Relaxed structures from a DFT study of these cases:
- C on O's site with added H near the interface of amorphous Al2O3 on amorphous InGaZnO4
- C on O's site near the interface of amorphous Al2O3 on amorphous InGaZnO4

They can include metastable forms and reference structures, such as a clean host or a free molecule. Learned potentials proposed many of the starting structures, and made any amorphous part.

A periodic cell (Al52CGa20In20O157Zn20, charge +4), relaxed in r2SCAN:
270
Lattice="11 0 0 0 11 0 0 0 25.6374" pbc="T T T"
C 4.912 5.813 0.166
O 0.198 10.014 0.22
Ga 8.468 3.451 0.337
In 2.446 3.804 0.346
O 7.635 9.431 0.297
Zn 3.69 0.627 0.749
O 3.772 5.843 0.695
Zn 6.938 0.157 0.807
In 0.057 6.184 1.124
O 1.261 7.893 1.108
O 5.997 3.155 1.246
O 8.329 5.139 1.233
In 3.301 7.904 1.244
In 9.465 9.053 1.164
Ga 6.439 5.023 1.252
O 3.137 2.301 1.668
O 9.42 2.662 1.684
O 3.28 9.947 1.69
O 0.514 0.926 1.797
Zn 1.409 10.048 1.853
Zn 0.282 2.865 2.063
O 1.108 4.617 2.063
O 5.564 0.303 2.196
O 9.771 7.361 2.503
O 8.832 10.523 2.555
Ga 5.815 2.044 2.662
O 6.377 5.613 3.039
O 4.426 7.735 2.961
Ga 10.377 0.304 3.179
Zn 8.521 5.82 3.202
Ga 2.887 2.059 3.486
O 0.415 9.713 3.512
Zn 8.874 2.82 3.557
O 1.308 6.763 3.617
In 4.37 9.958 3.561
O 7.265 1.885 3.739
Ga 1.432 4.911 3.943
Ga 10.909 7.912 3.938
O 4.641 2.65 3.966
O 1.378 2.969 4.006
O 2.914 0.387 4.177
Zn 5.107 4.659 4.183
O 9.433 4.468 4.316
O 6.2 9.415 4.347
Zn 3.122 7.067 4.355
In 6.154 7.374 4.369
In 7.625 10.911 4.427
O 10.058 1.425 4.559
O 3.263 5.083 4.556
Zn 1.67 10.11 5.034
O 8.028 6.829 5.051
O 3.135 8.837 5.095
Zn 0.07 2.914 5.597
O 6.297 4.087 5.608
Ga 5.648 2.354 5.669
O 10.732 8.021 5.709
O 0.893 4.897 5.806
O 8.937 10.111 5.798
O 6.542 0.837 6.013
In 8.39 4.885 6.077
O 5.027 6.756 6.056
In 2.756 4.112 6.499
O 4.038 2.345 6.607
In 8.799 8.202 6.722
O 0.983 10.692 6.74
Zn 0.36 6.497 6.762
In 9.939 0.518 6.964
O 9.65 2.675 7.048
In 3.975 8.29 6.994
Zn 2.714 0.885 7.104
O 1.422 2.539 7.082
Zn 5.687 5.41 7.45
O 9.509 6.211 7.417
O 4.183 10.372 7.365
O 1.865 7.611 7.563
O 7 8.741 7.778
In 6.387 10.798 7.799
O 7.429 4.489 7.886
Ga 0.906 9.203 7.871
O 4.013 4.527 8.067
O 8.38 0.413 8.407
O 10.176 8.888 8.423
O 6.003 1.899 8.617
In 8.012 2.586 8.58
Ga 4.339 2.708 8.592
In 0.221 3.083 8.761
O 3.262 1.165 9.082
Zn 8.583 5.539 9.089
O 4.208 8.299 9.101
O 10.876 1.013 9.175
O 5.902 6.114 9.315
Ga 3.854 10.191 9.284
O 1.944 9.717 9.358
Zn 2.263 7.55 9.587
O 9.468 3.837 9.666
In 6.324 8.146 9.697
O 5.656 10.423 9.892
Zn 1.553 0.527 9.972
O 1.681 3.889 9.97
Ga 9.996 7.935 10.044
O 8.318 7.102 10.216
O 0.469 6.904 10.311
In 9.329 0.221 10.394
O 4.499 3.393 10.415
Ga 4.68 5.267 10.371
Zn 5.977 1.378 10.589
O 7.893 1.762 10.645
O 3.165 6.354 10.79
Ga 2.827 2.988 11.202
O 9.735 9.37 11.208
O 2.096 1.362 11.58
In 1.177 5.322 11.576
In 9.148 3.036 11.711
O 3.393 9.351 11.779
O 5.393 5.908 12.048
Zn 7.485 6.36 11.981
Ga 4.203 7.495 11.973
O 5.893 8.454 11.965
O 10.053 1.001 12.327
O 5.127 1.228 12.286
O 0.024 3.562 12.264
Zn 5.009 10.321 12.349
O 8.101 4.641 12.436
O 2.751 4.164 12.591
Ga 0.829 1.244 12.875
Ga 9.777 8.945 13.006
O 8.281 7.785 13.223
O 0.516 8.285 13.322
Ga 2.258 9.131 13.253
Zn 4.306 4.848 13.417
O 0.439 5.611 13.549
O 3.2 7.376 13.483
Ga 5.905 2.011 13.715
O 7.777 2.18 13.721
Ga 6.659 8.455 13.78
O 1.451 10.756 13.801
O 5.841 3.82 14.026
Al 0.037 3.965 14.052
Al 7.697 4.068 14.054
O 6.234 10.209 14.072
O 0.622 2.255 14.375
O 9.487 10.053 14.442
Al 0.593 6.987 14.545
In 9.349 1.176 14.746
O 9.386 3.773 14.814
O 7.403 5.574 15.037
O 2.995 9.246 15.103
O 5.667 7.609 15.206
O 4.045 5.681 15.327
Al 3.545 7.51 15.296
O 5.329 1.456 15.439
O 10.15 7.309 15.491
Al 1.802 10.461 15.545
O 1.885 6.753 15.676
Al 6.215 10.941 15.681
O 3.006 3.355 15.842
Al 5.746 5.678 15.792
O 0.642 4.233 15.894
Al 8.62 6.532 15.95
Al 9.735 9.044 15.888
Al 1.335 2.48 16.087
Al 2.373 5.033 16.05
O 7.891 0.321 16.191
O 2.176 0.955 16.329
O 8.119 8.29 16.259
O 0.342 9.71 16.351
Al 4.534 2.731 16.454
O 10.5 1.919 16.605
Al 9.82 3.65 16.634
O 5.673 4.091 16.802
O 5.492 9.778 16.797
Al 6.451 8.221 16.871
O 8.952 5.22 17.119
O 8.085 2.888 17.184
O 3.85 7.682 17.243
O 6.603 6.387 17.328
Al 7.269 4.4 17.531
Al 7.992 1.225 17.701
O 2.327 5.255 17.827
Al 4.096 9.329 17.778
O 2.614 10.149 17.812
O 4.225 1.871 18.024
O 1.546 2.601 18.09
Al 0.855 9.572 18.06
Al 2.537 1.02 18.179
Al 2.647 6.899 18.321
O 10.397 3.681 18.458
O 6.57 0.605 18.57
Al 10.863 1.891 18.629
O 1.214 7.899 18.566
O 6.732 8.502 18.656
O 10.129 9.152 18.685
O 0.705 0.199 18.838
O 9.287 0.998 18.853
Al 1.25 4.294 18.873
Al 7.213 6.791 19.044
O 8.953 6.784 19.206
O 7.461 4.751 19.262
Al 9.415 5.007 19.258
Al 5.343 1.644 19.36
Al 10.585 7.498 19.37
O 0.216 5.712 19.574
O 4.522 9.408 19.567
Al 6.38 10.001 19.651
Al 9.566 10.476 19.69
O 3.504 6.793 19.854
O 2.887 0.819 20.053
O 6.034 6.431 20.314
O 0.488 2.045 20.431
O 2.219 4.259 20.444
O 8.007 10.235 20.422
O 6.009 2.896 20.468
Al 1.151 0.313 20.633
Al 4.893 7.758 20.635
O 5.464 0.476 20.755
Al 6.213 4.702 20.759
Al 3.74 10.503 20.88
O 9.57 4.573 20.96
O 2.114 9.564 21.015
Al 3.074 5.741 21.223
O 10.66 7.619 21.16
O 10.491 10.523 21.174
O 6.114 8.921 21.333
Al 1.502 2.999 21.473
Al 10.972 5.689 21.551
Al 6.564 1.687 21.792
Al 1.223 8.211 21.771
O 4.501 4.758 21.877
O 1.637 6.457 22.015
Al 7.541 9.654 21.968
O 4.052 7.422 22.174
O 8.212 2.32 22.278
O 7.178 4.9 22.303
Al 8.812 4.113 22.428
O 1.218 0.604 22.47
O 0.547 3.999 22.538
O 2.837 2.481 22.595
O 3.914 10.792 22.751
O 6.986 0.091 22.93
Al 10.867 10.572 22.87
Al 4.237 3.419 22.973
O 9.821 5.743 23.102
O 5.616 2.335 23.15
O 8.474 8.815 23.212
O 0.581 8.984 23.322
Al 2.64 0.877 23.357
Al 9.307 7.249 23.74
Al 5.39 10.818 23.707
Al 8.711 1.66 23.846
Al 6.668 5.53 23.838
Al 4.165 7.921 23.774
O 10.096 0.597 24.126
O 9.381 3.422 24.207
Al 0.114 3.994 24.208
O 5.525 9.038 24.183
O 7.613 6.878 24.415
Al 7.195 8.584 24.517
O 5.047 6.308 24.573
O 4.159 3.545 24.765
O 2.812 8.262 24.79
O 6.859 4.169 24.881
O 2.213 0.56 25.01
Al 5.829 2.597 25.032
Al 0.953 8.539 25.026
O 0.98 5.22 25.129
O 5.241 0.785 25.18
O 10.232 7.63 25.219
O 7.636 1.749 25.281
O 0.686 2.659 25.309
Al 0.497 0.854 25.529

A periodic cell (Al52CGa20In20O157Zn20, charge +2), relaxed in r2SCAN:
270
Lattice="11 0 0 0 11 0 0 0 25.6374" pbc="T T T"
O 0.237 10 0.24
C 4.793 6.213 0.319
O 7.607 9.418 0.309
Ga 8.234 3.556 0.374
In 2.575 3.882 0.366
Zn 3.652 0.668 0.714
Zn 6.917 0.169 0.764
O 3.603 5.655 0.76
In 3.765 8.015 1.021
O 1.564 7.958 1.074
In 9.463 9.071 1.142
O 6.04 3.238 1.226
O 8.156 5.24 1.234
Ga 6.265 5.257 1.275
In 0.363 6.299 1.317
O 9.252 2.706 1.637
O 3.15 2.296 1.675
Zn 0.127 2.922 1.663
O 3.367 10 1.674
O 0.519 0.984 1.765
Zn 1.486 9.86 1.846
O 1.026 4.498 2.21
O 5.711 0.352 2.28
O 9.793 7.425 2.506
Ga 5.888 2.131 2.646
O 8.872 10.546 2.575
Ga 10.438 0.343 3.131
O 6.346 5.685 3.119
Zn 8.496 5.85 3.112
O 4.463 7.862 3.066
Ga 2.935 2.067 3.48
Zn 8.933 2.878 3.549
O 0.447 9.735 3.508
O 1.181 6.738 3.562
In 4.412 10.004 3.572
O 7.268 2.017 3.846
O 4.684 2.71 3.947
Ga 1.397 4.885 4.02
Ga 10.848 7.965 3.981
O 2.967 0.402 4.21
Zn 5.048 4.74 4.199
Zn 3.016 7.168 4.181
O 9.395 4.561 4.301
O 1.693 3.02 4.382
In 6.138 7.452 4.41
In 7.653 10.99 4.417
O 10.126 1.499 4.486
O 6.203 9.516 4.502
O 3.234 5.242 4.592
O 8.052 6.946 5.05
Zn 1.676 10.159 5.027
O 3.067 8.833 5.139
Ga 5.73 2.398 5.611
Zn 0.12 2.835 5.648
O 6.252 4.177 5.639
O 10.772 8.068 5.76
O 8.975 10.156 5.79
O 0.846 4.892 5.876
In 8.337 4.999 6.028
O 6.682 0.943 6.095
O 5.131 6.802 6.147
In 2.766 4.035 6.404
O 4.112 2.314 6.589
In 8.797 8.25 6.714
Zn 0.347 6.494 6.786
O 1.002 10.701 6.762
In 3.947 8.261 6.978
In 9.956 0.469 7.056
Zn 2.767 0.875 7.08
O 9.709 2.595 7.096
O 1.473 2.505 7.165
Zn 5.677 5.371 7.436
O 9.48 6.266 7.427
O 4.217 10.358 7.363
O 1.857 7.586 7.601
O 7.043 8.786 7.82
In 6.387 10.815 7.801
O 7.465 4.472 7.861
Ga 0.921 9.187 7.85
O 3.985 4.503 8.037
O 10.189 8.926 8.437
O 8.379 0.392 8.473
In 8.027 2.574 8.556
Ga 4.343 2.704 8.56
O 6.012 1.907 8.66
In 0.236 3.074 8.775
O 3.285 1.151 9.087
Zn 8.578 5.541 9.071
O 4.219 8.291 9.101
O 10.873 1.01 9.255
O 5.917 6.083 9.317
O 1.961 9.707 9.35
Ga 3.87 10.185 9.269
Zn 2.261 7.561 9.599
O 9.476 3.847 9.66
In 6.322 8.127 9.676
O 5.644 10.426 9.935
Zn 1.577 0.514 9.963
O 1.675 3.897 9.997
Ga 9.989 7.947 10.036
O 8.319 7.1 10.219
O 0.46 6.92 10.336
In 9.312 0.227 10.447
O 4.488 3.388 10.41
Ga 4.669 5.257 10.354
Zn 5.966 1.42 10.598
O 7.894 1.779 10.67
O 3.161 6.349 10.789
Ga 2.822 2.984 11.203
O 9.734 9.368 11.227
O 2.094 1.355 11.585
In 1.177 5.328 11.578
In 9.158 3.064 11.687
O 3.39 9.331 11.791
O 5.384 5.896 12.041
Zn 7.468 6.353 11.966
Ga 4.201 7.486 11.969
O 5.896 8.433 11.961
O 5.107 1.228 12.289
O 0.022 3.569 12.259
Zn 5.036 10.312 12.273
O 10.044 1.01 12.405
O 8.081 4.633 12.429
O 2.745 4.158 12.599
Ga 0.846 1.229 12.895
Ga 9.777 8.915 13.014
O 8.276 7.764 13.223
O 0.521 8.273 13.334
Ga 2.264 9.12 13.265
Zn 4.298 4.85 13.41
O 3.202 7.351 13.484
O 0.435 5.607 13.556
Ga 5.876 2.005 13.722
O 7.739 2.169 13.73
Ga 6.655 8.446 13.773
O 1.456 10.742 13.822
O 5.823 3.818 14.035
Al 0.049 3.954 14.048
Al 7.69 4.046 14.043
O 6.238 10.202 14.056
O 0.699 2.283 14.362
O 9.48 10.029 14.439
Al 0.59 6.978 14.557
In 9.331 1.16 14.709
O 9.39 3.734 14.788
O 7.401 5.563 15.006
O 2.997 9.225 15.103
O 5.66 7.591 15.189
O 4.045 5.662 15.33
Al 3.554 7.49 15.293
O 5.318 1.438 15.444
O 10.143 7.3 15.495
Al 1.813 10.444 15.571
O 1.888 6.739 15.677
Al 6.214 10.923 15.669
Al 5.751 5.64 15.776
O 3.01 3.345 15.854
O 0.634 4.228 15.897
Al 8.605 6.52 15.938
Al 9.724 9.036 15.893
Al 2.369 5.016 16.049
Al 1.337 2.471 16.088
O 7.894 0.295 16.171
O 8.104 8.279 16.243
O 2.184 0.952 16.332
O 0.331 9.704 16.347
Al 4.532 2.712 16.466
O 10.501 1.901 16.574
Al 9.817 3.628 16.622
O 5.683 4.066 16.801
O 5.48 9.759 16.774
Al 6.437 8.2 16.857
O 8.941 5.191 17.075
O 8.085 2.854 17.161
O 3.849 7.665 17.224
O 6.611 6.365 17.299
Al 7.285 4.368 17.529
Al 8 1.194 17.683
O 2.311 5.236 17.817
Al 4.087 9.313 17.762
O 2.598 10.126 17.774
O 4.228 1.854 18.03
O 1.533 2.594 18.087
Al 0.839 9.564 18.059
Al 2.527 1.007 18.187
Al 2.627 6.885 18.289
O 6.58 0.57 18.54
O 10.369 3.656 18.458
O 1.193 7.88 18.52
Al 10.858 1.879 18.643
O 6.72 8.476 18.635
O 10.117 9.144 18.676
O 0.709 0.195 18.829
O 9.286 0.971 18.843
Al 1.236 4.289 18.88
Al 7.209 6.761 19.022
O 8.947 6.764 19.177
Al 5.371 1.615 19.35
O 7.485 4.723 19.252
Al 9.411 4.983 19.3
Al 10.581 7.476 19.353
O 4.499 9.379 19.54
O 0.19 5.694 19.557
Al 6.368 9.968 19.658
Al 9.542 10.451 19.7
O 3.48 6.769 19.804
O 2.872 0.79 20.033
O 6.004 6.38 20.246
O 0.478 2.046 20.432
O 6.061 2.851 20.449
O 2.177 4.274 20.449
O 7.994 10.194 20.434
Al 1.141 0.305 20.64
Al 4.881 7.719 20.577
O 5.46 0.427 20.708
Al 6.189 4.673 20.776
Al 3.728 10.482 20.866
O 9.563 4.58 21.008
O 2.092 9.552 21.002
O 10.664 7.619 21.125
Al 3.079 5.764 21.226
O 10.473 10.532 21.168
O 6.11 8.863 21.278
Al 1.461 3.025 21.489
Al 10.958 5.709 21.591
Al 6.602 1.633 21.796
O 4.492 4.69 21.795
Al 1.198 8.22 21.799
O 1.624 6.464 22.017
Al 7.515 9.587 21.984
O 4.05 7.341 22.089
O 8.218 2.33 22.319
O 7.139 4.946 22.311
O 1.195 0.59 22.466
O 2.82 2.459 22.523
Al 8.767 4.163 22.489
O 0.552 4.02 22.597
O 3.902 10.805 22.705
O 6.942 0.044 22.874
Al 4.235 3.368 22.923
Al 10.831 10.581 22.875
O 5.599 2.268 23.096
O 9.823 5.782 23.127
Al 2.634 0.878 23.324
O 8.434 8.769 23.254
O 0.497 8.986 23.315
Al 4.18 7.778 23.724
Al 5.363 10.784 23.683
Al 8.754 1.743 23.908
Al 6.524 5.547 23.863
Al 9.289 7.229 23.873
O 5.507 9.005 24.101
O 10.098 0.611 24.15
O 9.359 3.48 24.249
Al 0.095 4.039 24.273
O 4.926 6.241 24.431
O 7.58 6.836 24.473
O 2.778 8.317 24.554
Al 7.132 8.532 24.557
O 4.136 3.381 24.698
O 6.804 4.13 24.796
O 2.216 0.551 24.971
Al 5.8 2.578 24.986
Al 1.03 8.54 25.002
O 5.232 0.734 25.177
O 7.587 1.738 25.251
O 0.691 2.655 25.318
O 0.942 5.213 25.254
O 10.299 7.632 25.292
Al 0.528 0.822 25.532

A periodic cell (Al52CGa20In20O157Zn20, charge +3, net moment 1 μB), relaxed in r2SCAN:
270
Lattice="11 0 0 0 11 0 0 0 25.6374" pbc="T T T"
Ga 8.472 3.636 0.316
O 7.714 9.513 0.277
O 0.246 9.959 0.281
In 2.568 3.894 0.477
Zn 3.648 0.512 0.765
Zn 7.301 0.262 1.049
O 1.398 7.741 1.044
O 9.086 5.239 1.065
In 0.038 6.107 1.11
In 3.501 7.658 1.097
O 3.825 5.425 1.248
In 9.489 9.016 1.163
O 5.82 3.152 1.304
Ga 5.661 5.031 1.266
O 3.106 2.204 1.65
O 9.133 2.547 1.645
O 3.332 9.786 1.642
Zn 0.028 2.879 1.744
O 0.468 0.952 1.805
Zn 1.469 9.774 1.882
O 1 4.464 2.142
O 5.668 0.248 2.184
O 9.731 7.445 2.541
O 8.791 10.59 2.514
Ga 5.755 1.988 2.679
O 6.441 5.561 2.868
Zn 8.528 5.743 2.929
O 4.485 7.699 2.996
Ga 10.39 0.304 3.157
Ga 2.852 2 3.455
O 0.389 9.69 3.5
In 4.397 9.889 3.497
Zn 8.834 2.808 3.567
O 1.213 6.707 3.619
O 7.185 1.908 3.814
O 4.602 2.641 3.963
Ga 1.387 4.853 3.958
Ga 10.848 7.888 3.978
O 2.926 0.306 4.097
Zn 5.074 4.679 4.138
O 9.337 4.505 4.238
Zn 3.047 7.074 4.247
O 1.592 2.966 4.307
In 6.161 7.371 4.348
O 6.193 9.435 4.423
O 10.043 1.447 4.513
In 7.622 10.928 4.472
O 3.25 5.136 4.55
Zn 1.679 10.094 5.011
O 8.022 6.892 5.051
O 3.112 8.794 5.086
Ga 5.685 2.353 5.612
Zn 0.083 2.817 5.635
O 6.26 4.123 5.555
O 0.835 4.853 5.833
O 10.756 8.036 5.757
O 8.966 10.111 5.803
In 8.338 4.964 5.993
O 6.639 0.899 6.101
O 5.1 6.753 6.08
In 2.745 4.001 6.383
O 4.077 2.273 6.588
In 8.787 8.202 6.718
O 1 10.658 6.738
Zn 0.351 6.457 6.756
In 3.973 8.245 6.96
In 9.953 0.442 7.06
Zn 2.728 0.844 7.109
O 1.445 2.481 7.15
O 9.687 2.575 7.09
Zn 5.66 5.356 7.417
O 9.48 6.218 7.405
O 4.196 10.332 7.366
O 1.868 7.561 7.571
O 7.436 4.451 7.815
O 7.015 8.751 7.802
Ga 0.913 9.149 7.841
In 6.37 10.79 7.824
O 3.975 4.479 8
O 10.181 8.892 8.434
O 8.364 0.371 8.47
In 8.009 2.56 8.546
O 5.995 1.891 8.646
Ga 4.322 2.687 8.551
In 0.215 3.056 8.77
Zn 8.553 5.52 9.046
O 3.271 1.13 9.092
O 4.217 8.256 9.086
O 10.866 0.982 9.229
O 5.915 6.052 9.305
O 1.947 9.679 9.344
Ga 3.85 10.146 9.276
Zn 2.261 7.512 9.572
O 9.447 3.829 9.656
In 6.318 8.098 9.67
O 5.63 10.399 9.934
Zn 1.563 0.486 9.967
O 1.651 3.881 9.996
Ga 9.988 7.93 10.045
O 8.314 7.08 10.211
O 0.461 6.902 10.336
In 9.303 0.216 10.44
O 4.477 3.376 10.395
Ga 4.676 5.242 10.368
Zn 5.949 1.411 10.578
O 7.875 1.769 10.664
O 3.164 6.333 10.79
Ga 2.814 2.973 11.193
O 9.723 9.354 11.232
O 2.069 1.355 11.579
In 1.167 5.309 11.581
In 9.122 3.053 11.699
O 3.398 9.326 11.77
O 5.388 5.886 12.047
Zn 7.484 6.361 11.973
Ga 4.201 7.473 11.968
O 5.901 8.42 11.975
O 5.124 1.217 12.279
O 10.984 3.574 12.282
Zn 5.05 10.302 12.258
O 10.026 0.99 12.377
O 8.097 4.653 12.469
O 2.749 4.147 12.59
Ga 0.81 1.239 12.88
Ga 9.775 8.938 13.028
O 8.286 7.774 13.247
Ga 2.268 9.123 13.243
Zn 4.301 4.832 13.42
O 0.517 8.284 13.351
O 3.203 7.366 13.487
O 0.462 5.604 13.57
Ga 5.912 2.004 13.693
O 7.78 2.189 13.748
Ga 6.66 8.449 13.783
O 1.45 10.745 13.792
O 5.836 3.811 14.035
Al 0.012 3.97 14.067
Al 7.689 4.074 14.081
O 6.251 10.205 14.061
O 0.61 2.267 14.371
O 9.483 10.032 14.485
Al 0.606 6.981 14.561
In 9.321 1.151 14.771
O 9.37 3.802 14.859
O 7.411 5.576 15.08
O 3.014 9.241 15.099
O 5.691 7.61 15.232
O 4.058 5.691 15.331
Al 3.555 7.507 15.296
O 5.316 1.454 15.401
O 10.168 7.281 15.523
Al 1.813 10.451 15.528
O 1.899 6.756 15.695
Al 6.194 10.94 15.664
O 3.005 3.367 15.788
Al 5.755 5.709 15.821
O 0.638 4.239 15.916
Al 9.767 9.018 15.918
Al 2.381 5.033 16.046
Al 8.634 6.519 15.992
Al 1.334 2.49 16.058
O 7.837 0.349 16.233
O 2.163 0.959 16.282
O 8.154 8.276 16.313
Al 4.553 2.766 16.392
O 0.373 9.693 16.36
O 10.48 1.913 16.597
Al 9.785 3.634 16.663
O 5.675 4.122 16.795
O 5.511 9.769 16.796
Al 6.484 8.224 16.905
O 8.951 5.225 17.196
O 8.055 2.896 17.261
O 3.876 7.667 17.267
O 6.609 6.395 17.382
Al 7.236 4.415 17.593
Al 7.88 1.227 17.768
O 2.362 5.231 17.832
Al 4.121 9.322 17.772
O 2.659 10.17 17.776
O 4.223 1.926 17.918
O 1.532 2.593 18.038
Al 2.575 1.046 18.1
Al 0.913 9.579 18.064
Al 2.679 6.874 18.332
O 10.384 3.651 18.473
Al 10.85 1.854 18.573
O 1.284 7.912 18.567
O 6.45 0.613 18.655
O 6.737 8.512 18.686
O 10.187 9.154 18.693
O 0.78 0.22 18.816
O 9.272 0.945 18.817
Al 1.209 4.262 18.81
Al 7.21 6.813 19.128
Al 9.435 5.045 19.248
O 7.434 4.793 19.325
O 8.966 6.828 19.291
Al 10.652 7.509 19.387
Al 5.053 1.575 19.453
O 0.234 5.72 19.496
O 4.523 9.382 19.573
Al 6.362 10.004 19.684
Al 9.529 10.438 19.685
O 3.226 0.918 19.925
O 3.498 6.726 19.911
O 0.481 1.998 20.391
O 2.146 4.115 20.385
O 6.002 6.461 20.412
O 7.987 10.219 20.416
O 5.919 2.885 20.452
Al 1.037 0.287 20.635
Al 4.83 7.801 20.692
Al 6.188 4.702 20.799
O 5.511 0.408 20.89
O 9.607 4.627 20.949
O 2.041 9.753 20.88
Al 3.732 10.474 20.858
Al 2.995 5.503 21.093
O 10.899 7.645 21.145
O 10.427 10.544 21.184
O 6.14 8.884 21.38
Al 1.421 2.929 21.508
Al 10.991 5.754 21.575
Al 6.645 1.724 21.683
O 4.468 4.736 21.83
Al 1.542 8.178 21.769
O 1.732 6.325 22.009
O 3.644 8.181 22.033
Al 7.552 9.685 21.989
O 8.254 2.373 22.217
Al 8.883 4.128 22.431
O 7.162 4.827 22.385
O 1.18 0.656 22.454
O 2.843 2.472 22.577
O 0.476 3.928 22.57
O 7.198 0.207 22.942
Al 10.862 10.531 22.88
O 3.877 10.749 22.868
Al 4.268 3.385 22.961
O 5.594 2.167 23.094
O 9.808 5.829 23.054
O 8.532 8.876 23.203
O 0.733 9.008 23.281
Al 2.581 0.915 23.397
Al 3.965 8.962 23.537
Al 5.525 0.227 23.67
Al 8.619 1.586 23.803
Al 9.324 7.308 23.769
Al 6.764 5.563 23.905
O 10.058 0.55 24.135
O 5.615 9.356 24.096
O 9.348 3.459 24.191
Al 0.141 3.919 24.27
O 5.091 6.368 24.276
O 7.625 6.984 24.412
Al 7.194 8.711 24.506
O 4.231 3.573 24.711
O 2.854 8.468 24.755
O 2.16 0.521 25.008
Al 1.025 8.523 25.02
O 1.071 5.133 25.138
O 5.109 0.916 25.21
O 7.541 1.817 25.233
Al 5.781 2.615 25.171
O 6.808 4.354 25.161
O 10.309 7.673 25.179
O 0.613 2.595 25.373
C 5.137 6.629 25.475
Al 0.478 0.786 25.584
